First-principles data

| crystal | space group | case | functional | result |
|---|---|---|---|---|
| Ca2Ni4Ga3Si | P-4m2 | - | r2SCAN | single-crystal elastic constant C66 29.7 GPa |
| MnRh4 | I4/m | - | r2SCAN + spin-orbit coupling | Mn orbital moment for magnetization along the c axis 0.029 Bohr magnetons; orbital magnetic moment of manganese with spins along the a axis 0.026 Bohr magnetons |
| YBiSe3 | R3m | - | r2SCAN+rVV10 | one-dimensional rms displacement of Y atoms at 0 K 0.041 Å; one-dimensional rms displacement of Bi atoms at 0 K 0.037 Å; one-dimensional rms displacement of Se atoms at 0 K 0.044 Å |
| TiPtSi | F-43m | electrons | HSE06 + spin-orbit coupling | absolute Seebeck coefficient S(T = 300 K) at doping level N = 1e+18 cm⁻³ -525 μV K⁻¹; absolute Seebeck coefficient S(T = 300 K) at doping level N = 1e+19 cm⁻³ -329 μV K⁻¹; absolute Seebeck coefficient S(T = 300 K) at doping level N = 1e+20 cm⁻³ -149 μV K⁻¹; absolute Seebeck coefficient S(T = 300 K) at doping level N = 1e+21 cm⁻³ -64 μV K⁻¹ |
| Eu2SeI2 | R-3m | - | r2SCAN+U | Curie–Weiss temperature 8.9 K |
| NdHg2 | P6/mmm | - | r2SCAN | main component Vzz of the EFG tensor at Hg 32.5 ×10²¹ V/m²; electric field gradient asymmetry η at the mercury nucleus 0.00; magnitude of the Hg quadrupole coupling constant 304 MHz; max. NQR freq. (Hg) 152 MHz |
| Ti4Mn3Pt | Pmmm | - | r2SCAN | energy span of the magnon dispersion 430 meV |
| Ba6RhN | C2/m | - | r2SCAN+rVV10 | Ba 5d contribution to N(EF) in states per eV per Ba atom 0.49; Rh 4d contribution to N(EF) in states per eV per Rh atom 0.049; N 2p contribution to N(EF) in states per eV per N atom 0.21 |